Simulation summary

We ran DFT (PBE) on AlScIn2N4 in P3m1 (on the lattice of In2GaAlN4) and found that its elastic tensor component C33 is 270.3 GPa and its elastic tensor component C44 is 41.74 GPa.
When HfTiO4 (hafnium titanate) in Pc (+1.5% uniaxial strain along [001]) is calculated with DFT (PBEsol), the hole eff. mass (directional harmonic avg.) is 1.122 m₀, the energy relative to the unstrained structure is 2.235 meV/atom and the σ_uniaxial (tensile > 0) is 4.791 GPa.